Crystal	System	Functional	Remark	Isotropic ⁶⁹Ga hyperfine coupling a [MHz]	Axial ⁶⁹Ga hyperfine coupling b (A∥ = a + 2b) [MHz]
wurtzite gallium nitride	iridium at the gallium position, charge +1, spin 1/2, about Cs symmetry, nucleus: Ga with 4 N at 1.94 to 1.99 Å, 3.25 Å from the atom with the most spin, mean of 2 alike	PBEsol on HSE06 geometries	the isotropic part lacks core polarization	56.0	3.30